Calculated properties

formula  space group  case  functional  remark  ω_max(Γ) [cm-1]
Cs2TiF6  P-3m1  on the lattice of Cs2HfF6  PBEsol  doubtful: two programs disagree under PBEsol; without LO-TO splitting  570
HfZrIn  P4/nmm  (110) plane strained biaxially by -3.6%  PBEsol  without LO-TO splitting  226
CuPtF6  R-3  -1% strain applied along the [0001] axis  r2SCAN  without LO-TO splitting  574
Ti2TaAlC2  P3m1  -  PBEsol  without LO-TO splitting  672
CsAgPo  P4/nmm  (001) plane strained biaxially by +1%  PBEsol  without LO-TO splitting  92
ordered In0.5Ga0.5N  Cm  -  r2SCAN  without LO-TO splitting  653
Ta4AlW5  P4/mmm  (001) plane strained biaxially by +0.5%  r2SCAN  without LO-TO splitting  346
GeSiO4  Cmmm  -2% biaxial strain in the (001) plane  r2SCAN  without LO-TO splitting  949